formula	system	method	lattice volume expansion due to a single oxygen interstitial [Å3]	change in the cell's net magnetic moment due to a single oxygen interstitial [μ_B]
full-Heusler Co2MnSn	O interstitial defect (O_i)	DFT-r2SCAN	15.5	3.01